Computed values

Crystal & Theory & Interface spacing [Å] \\
\hline
Sb(0001)/B-type pentoxide-structured Ta2O5(100) interface & r2SCAN+rVV10 & 2.90 \\
Mo(110)/bixbyite-structured Y2O3(110) interface & r2SCAN+rVV10 & 2.31 \\
K(110) on YOF(0001) (rhombohedral oxyfluoride structure) & r2SCAN+rVV10 & 2.63 \\
Ru(0001)/SnO2-terminated cubic perovskite-structured BaSnO3(001) interface & r2SCAN+rVV10 & 2.20 \\